According to r2SCAN+rVV10, rhombohedral F₃O₃PbRe (R3, #146) has an enthalpy of formation of -2.17 eV atom⁻¹.
According to r2SCAN+U, tetragonal RbFeO₂ (rubidium ferrite) (P4₁2₁2, #92) has an enthalpy of formation of -1.77 eV atom⁻¹.
According to HSE06, Sr3CaHf4O12 (Pm) has an enthalpy of formation of -3.45 eV atom⁻¹.
At the r²SCAN level, SiTe (R3m) shows an enthalpy of formation of 0.26 eV atom⁻¹.
At the HSE06 level, monoclinic Al₆AsGe₂Rb₂Sb₃ (Pm, #6) shows an enthalpy of formation of -0.27 eV atom⁻¹.
According to r²SCAN, cubic K₃NaO (Pm3̄m, #221) has an enthalpy of formation of -0.57 eV atom⁻¹.
According to r²SCAN, hexagonal GST124 has an enthalpy of formation of -0.10 eV atom⁻¹. As measured, GeSb2Te4 (R-3m) has a formation enthalpy of -79.14 kJ/mol (layered tetradymite-like, 298 K, silver-saturated, extrapolated from 455-505 K, EMF of galvanic cells).
At the r²SCAN level, AgHgBeInTe4 (I-4) shows an enthalpy of formation of -0.32 eV atom⁻¹.
According to r²SCAN, Hf3Ti2B8Sb (P-6m2) has an enthalpy of formation of -0.94 eV atom⁻¹.
According to r²SCAN, orthorhombic BiS₃Sc (Pnma, #62) has an enthalpy of formation of -1.31 eV atom⁻¹.
At the r²SCAN level, cubic MgS₈Zr₆ (Fm3̄m, #225) shows an enthalpy of formation of -1.64 eV atom⁻¹.
At the r2SCAN+U level, orthorhombic Mn₂O₆Pt (Pnnm, #58) shows an enthalpy of formation of -1.46 eV atom⁻¹.
According to r²SCAN, cubic Ba₂MoO₆Ti (Fm3̄m, #225) has an enthalpy of formation of -3.02 eV atom⁻¹.
At the r²SCAN level, monoclinic B₄Mn₃W (Pm, #6) shows an enthalpy of formation of -0.44 eV atom⁻¹.
According to r2SCAN+rVV10, tetragonal AlBr₁₅ClN₁₆NbTi₁₄ (P4mm, #99) has an enthalpy of formation of -1.54 eV atom⁻¹.
According to r2SCAN0, orthorhombic HfO₂ (hafnia) (Pnma, #62) has an enthalpy of formation of -3.73 eV atom⁻¹. In the lab, HfO2 (phase not stated) shows a formation enthalpy of -1113 kJ/mol (298 K).
At the r2SCAN+D4 level, Pt7Te6 (R-3m) shows an enthalpy of formation of -0.32 eV atom⁻¹.
According to r²SCAN, monoclinic Ru₆ThY₂ (C2/c, #15) has an enthalpy of formation of -0.31 eV atom⁻¹.
According to r2SCAN+rVV10, tetragonal Lu₃NbOs₄ (P4/mmm, #123) has an enthalpy of formation of -0.30 eV atom⁻¹.
According to rev-vdW-DF2, Cd4Te3I2 (I-4m2) has an enthalpy of formation of -0.44 eV atom⁻¹.
At the r2SCAN+rVV10 level, tetragonal Al₂GeSb₄Zn (I4̄, #82) shows an enthalpy of formation of -0.12 eV atom⁻¹.
At the r²SCAN level, SrMg2Sb2 (P-3m1) shows an enthalpy of formation of -0.94 eV atom⁻¹.
At the r²SCAN level, tetragonal BeCdP₄Sn₂ (I4̄, #82) shows an enthalpy of formation of -0.21 eV atom⁻¹.
At the r²SCAN level, tetragonal Hf₃NdS₆ (I4₁/amd, #141) shows an enthalpy of formation of -1.84 eV atom⁻¹.